Computed values

With DFT (r2SCAN), we obtain for Ca2NiAu (Amm2, #38) a mean atoms-in-molecules (AIM) charge on Ca of 1.34 e, a mean atoms-in-molecules (AIM) charge on Ni of -1.10 e and a mean atoms-in-molecules (AIM) charge on Au of -1.58 e.

With DFT (r2SCAN), we obtain for Mg4In3 (I4/mmm, #139) a mean atoms-in-molecules (AIM) charge on Mg of 1.27 e and a mean atoms-in-molecules (AIM) charge on In of -1.67 e.

With DFT (r2SCAN), we obtain for W2Mo3Si3 (Ibam) a mean atoms-in-molecules (AIM) charge on W of 0.29 e, a mean atoms-in-molecules (AIM) charge on Mo of 0.34 e and a mean atoms-in-molecules (AIM) charge on Si of -0.53 e.

With DFT (r2SCAN), we obtain for Ca3PdAu8 (R3m, #160) a mean atoms-in-molecules (AIM) charge on Ca of 1.45 e, a mean atoms-in-molecules (AIM) charge on Pd of -0.30 e and a mean atoms-in-molecules (AIM) charge on Au of -0.50 e.

With DFT (r2SCAN), we obtain for MgPd5Pt2 (Pbam, #55) a mean atoms-in-molecules (AIM) charge on Mg of 1.63 e, a mean atoms-in-molecules (AIM) charge on Pd of -0.13 e and a mean atoms-in-molecules (AIM) charge on Pt of -0.50 e.

Calculations on La7Ni2Te2 (Imm2, #44) with DFT (r2SCAN) yield a mean atoms-in-molecules (AIM) charge on La of 0.92 e, a mean atoms-in-molecules (AIM) charge on Ni of -1.79 e and a mean atoms-in-molecules (AIM) charge on Te of -1.43 e.

Calculations on KPt3AlO8 (Cm, #8) with DFT (r2SCAN) yield a mean atoms-in-molecules (AIM) charge on K of 0.88 e, a mean atoms-in-molecules (AIM) charge on Pt of 1.63 e, a mean atoms-in-molecules (AIM) charge on Al of 2.58 e and a mean atoms-in-molecules (AIM) charge on O of -1.04 e.

With DFT (r2SCAN), we obtain for Cu5Au2Ga2 (P-1, #2) a mean atoms-in-molecules (AIM) charge on Cu of 0.05 e, a mean atoms-in-molecules (AIM) charge on Au of -0.51 e and a mean atoms-in-molecules (AIM) charge on Ga of 0.39 e.